First-principles data

restructured form of adsorbate-free C54-TiSi2(001) after adsorbing 5.1 F per nm², 1.57 nm² surface cell / r2SCAN+rVV10 (remark: a rebuilt layer, which a real surface needn't reach; from a provisional projection) / bond-averaged F-Ti ICOHP for added F atoms with Ti coordination number 1 -6.11 eV / ICOBI bond index of the F–Ti bonds, averaged over added F with Ti coordination number 1 0.86